{"formula": "Hg2Zn6S6TeSe", "sg": "Pm", "xc": "SCAN+rVV10", "remark": "doubtful: it includes the strain energy of another functional's geometry", "energy of mixing from HgZn3S3Te and HgZn3S3Se in the R3m structure [meV/atom]": 0.095}